Cs2SeCl2Br4 (I4/mmm); PET-OMat-S+D3(BJ) (machine-learned potential); energy of formation: -1.34 eV/atom